DFT results

Compound	Case	Functional	Remark	net charge on the attacked Y by Bader partitioning [e]	Leaving O Bader charge [e]	net Bader charge on the reacting molecule's N [e]	Transferred-H Bader charge [e]
amorphous Y2Si2O7	reaction Y-O + NH3 → Y-NH2 + H-O of one molecule with one Y-O bond, at one 2.39 Å bond picked for a low transition state, with the attacked Y bonded to 8 O, and the leaving O to 1 Si and 2 Y at angles of 92° and 112° to the bond, at the transition state	r²SCAN+rVV10	a learned potential made the glass; other bonds change too	2.27	-1.51	-1.47	0.61